Computed values

Task: estimate the DFT-r2SCAN result for a free-standing 1.12 nm thick (110) film of W (Im-3m) (5 atomic layers).
Answer: density of states at the Fermi level 0.639 states/(eV atom)

Task: estimate the DFT-r2SCAN result for a free-standing [100] nanowire (d = 0.85 nm) of cubic cobalt disilicide (Fm-3m) (24 atoms per repeat, as Co8Si16) (remark: magnetic here, unlike the bulk, perhaps spuriously; functionals differ widely on its moments; a lower magnetic state may have been missed).
Answer: density of states at the Fermi level 0.250 states/(eV atom)

Task: estimate the LDA on PBEsol geometries result for random vacancies on the Ni sublattice of orthorhombic dinickel silicide (Pnma) (3.1 per 100 lattice sites, or 5% of the Ni sites).
Answer: density of states at the Fermi level 0.46 states/(eV atom)

Task: estimate the r2SCAN on PBEsol geometries result for randomly placed Ru vacancies in Ru2Al3 (I4/mmm) (12.0 per 100 lattice sites, or 30% of the Ru sites).
Answer: density of states at the Fermi level 0.32 states/(eV atom)

Q: What does DFT-r2SCAN give for a free-standing [110] nanowire (d = 0.86 nm) of cubic rhodium monosilicide (P213) (30 atoms per repeat, as Rh15Si15) (remark: magnetic here, unlike the bulk, perhaps spuriously; functionals differ widely on its moments; another spin state competes)?
A: The density of states at the Fermi level is 0.358 states/(eV atom).

Task: estimate the RPBE on rescaled r2SCAN geometries result for a free-standing [2-1-10] nanowire (d = 0.43 nm) of hexagonal tantalum(III) nitride (P-6m2) (4 atoms per repeat, as Ta2N2).
Answer: density of states at the Fermi level 0.458 states/(eV atom)

Q: What does RPBE on rescaled r2SCAN geometries give for a free-standing 1.17 nm thick (110) film of Ta (Im-3m) (5 atomic layers, with 6.5 N atoms/nm² adsorbed in an ordered layer on the top face)?
A: The density of states at the Fermi energy per conductor atom is 1.27 states/(eV atom).

Task: estimate the PBEsol + non-self-consistent spin-orbit coupling on rescaled r2SCAN geometries result for a free-standing [100] nanowire (d = 1.47 nm) of cubic ruthenium monoaluminide (Pm-3m) (38 atoms per repeat, as Al19Ru19) (remark: functionals differ widely on its moments).
Answer: density of states at the Fermi level 1.01 states/(eV atom)